First-principles data

DFT-HSE06 predicts that MoW2N6 (C222) (at 1 GPa) has a theoretical band gap of 1.37 eV.

DFT-HSE06 gives NiPt3 (Pm-3m, #221) (in the TaPt3 lattice) a theoretical band gap of 0.00 eV.

DFT-HSE06 gives LiSr2CuO4 (P4/mmm) (on the lattice of LiSr2AgO4) a theoretical band gap of 1.80 eV.

GW (G₀W₀@r²SCAN) predicts that CaNa2SiSTe3 (Cm, #8) has a theoretical band gap of 2.40 eV.

DFT-HSE06 gives ordered Ba0.5Ca0.5 (Pmmn, #59) a theoretical band gap of 0.00 eV.

DFT-r2SCAN predicts that MoNi2P2 (P-3m1) has a theoretical band gap of 0.00 eV.

MN15-L predicts that Rb2TeO2F4 (C2/m) has a theoretical band gap of 4.23 eV.

DFT-HSE06 predicts that Pd4AuSn (C2/m, #12) (+1.5% [001] uniaxial strain, lateral dimensions fixed) has a theoretical band gap of 0.00 eV.

DFT-HSE06 gives ordered CsSbS0.5TeSe0.5 (P1, #1) (in the Rb2Sb2STe2Se lattice) a theoretical band gap of 1.91 eV.

vdW-DF predicts that Al2BP2As (I-4m2) (-2.4% biaxial strain in the (001) plane) has a theoretical band gap of 0.96 eV.

r²SCAN+rVV10 predicts that Sr2RuAgSi2 (P-4m2, #115) has a theoretical band gap of 0.00 eV.

DFT-HSE06 gives LiLa2AuO2Te2 (P-4m2, #115) (ε_biax = +1.5% in the (001) plane, all other strains zero) a theoretical band gap of 2.08 eV.

DFT-HSE06 gives Rh2In3 (P-3m1, #164) (-1.6% uniaxial deformation along [0001]) a theoretical band gap of 0.00 eV.

DD-r²SCANH gives germanium carbide (GeC) (R3m, #160) a theoretical band gap of 2.98 eV.

DFT-HSE06 gives ordered Ge0.6Sn0.4Se0.2Te0.8 (I4mm, #107) a theoretical band gap of 0.24 eV.

DFT-HSE06 gives Ga2AlAs3 (I-4m2, #119) (P = 0.5 GPa) a theoretical band gap of 1.82 eV.